Simulation summary

[PBE] tantalum oxide (Ta2O5) (Cmmm, No. 65), P atom occupying an O lattice site (site 3 of 3), 5% P: net spin moment of the cell = 1 μB, largest spin moment on one atom = 0.408 μB